DFT results

compound & system & functional & remark & result \\
\hline
clean Ge(001)-2×1, strained by −3.0% in its plane & neutral S atom on Ge's site, 1.20 nm² cell & rev-vdW-DF2//r2SCAN+rVV10 & r2SCAN+rVV10 missed its lab check; includes a rearrangement of the surface; the dopant has lost some of that site's bonds & third-layer segregation energy between the dimer rows, referenced to the ninth layer, negative if favourable -0.58 eV; fourth-layer segregation energy under a dimer row, referenced to the ninth layer, negative if favourable -0.98 eV \\
clean Si(001)-2x1 surface whose first and second atomic layers are Ge & neutral N atom on Si's site, 2.36 nm² cell & RPBE//r2SCAN+rVV10 & r2SCAN+rVV10 missed its lab check; includes a rearrangement of the surface; the dopant has lost some of that site's bonds & third-layer segregation energy between the dimer rows, referenced to the ninth layer, negative if favourable -0.19 eV \\